First-principles data

At the DFT (PBE) level, Fe3Co4Ni2Si3 (P-3m1) (+1% biaxial strain in the (0001) plane) shows an a-axis length of 4.013 angstrom, a unit-cell parameter c of 9.699 angstrom, a crystal density of 7.426 g cm⁻³, an average nearest-neighbour interatomic distance of 2.412 angstrom, a minimum distance from Si to its nearest neighbors of 2.394 angstrom and a largest Si–ligand distance in the first coordination shell of 2.831 angstrom.

When HfTiO4 (orthorhombic, Pbcn) is measured, the optical gap is 3.42 eV (film, as deposited, indirect allowed transition, XPS Hf:Ti 0.48:0.52, optical absorption). According to hybrid DFT (HSE06), monoclinic HfTiO4 (Pc) (+0.75% uniaxial strain along [001]) has a computed band gap of 4.8 eV.

According to PET-OMat-S (machine-learned potential), tetragonal Sc3In2N5 (I4/mmm) (-3% biaxial strain in the (001) plane, other dimensions held) has a strain energy per atom of 32.44 meV/atom and an average in-plane stress (tensile positive) of -15.60 GPa.

At the RPBE level, Mg10TlIn (C2) (-3.6% biaxial strain in the (001) plane) shows a density of electronic states g(E) within roughly 0.4 eV on either side of the Fermi level of 0.384 states/eV per atom.

At the DFT (PBE) level, rhombohedral CdMnO2 (R-3m) shows a ⟨vF⟩ of 2.374 10⁵ m/s and a maximum local spin moment of 4.303 Bohr magnetons.

According to RPBE+D3, BiSbCl3I3 (P3) has a computed band gap of 2.2 eV.

According to WC, rhombohedral TaHfCN (R3m) has a density of electronic states g(E) within roughly 0.2 eV on either side of the Fermi level of 0.291 states/eV per atom and a ⟨vF⟩ of 7.872 10⁵ m/s.

At the DFT (PBEsol) level, monoclinic Na2CO3 (+1.5% biaxial strain in the (001) plane) shows an electron band mass of 0.61 m_e.

According to DFT-LDA, cubic Rh2Bi (Fm-3m) has a formation energy from the elements of 0.2 eV per atom.

At the DFT (PBEsol) level, trigonal MgCdZnS3 (P3m1) (-1.2% biaxial strain in the (0001) plane) shows a directional harmonic mean hole mass ⟨1/mh*⟩⁻¹ of 0.492 m_e.

According to PBE+D3(BJ), orthorhombic SbSI (Pnma) (-1% biaxial strain in the (001) plane) has a largest Sb–ligand distance in the first coordination shell of 2.677 angstrom and an out-of-plane strain normal to (001) of 0.894 %.

At the PW91 level, TaNb3 (Fm-3m) (+1% biaxial strain in the (001) plane) shows a density of electronic states g(E) within roughly 0.2 eV on either side of the Fermi level of 1.474 states/eV per atom and a ⟨vF⟩ of 5.252 10⁵ m/s.